Simulation summary

TASK predicts that a P vacancy near the interface of HfO2 on In-terminated InP(001) (4.9 Å into the InP from interface 2, the lower cation-terminated (001) face of InP against HfO2, at a site bonded to 4 In) (remark: one site in one model; shallow levels aren't counted) has a stable charge state at the VBM of InP of 1 e and a q (EF at InP CBM) of -2 e.